We ran HSE06@PBE on NaCl-type SrSe and found that its calculated band gap is 3.1 eV. In the lab, it shows an optical gap of 3.73 eV (NaCl type, 300 K, absorption edge).
We ran DFT (PBE) on TaWGe4 (space group P4/mmm) (lattice parameters set to TaWSi4 values) and found that its density of states within about 0.2 eV of the Fermi level is 0.229 states/eV per atom.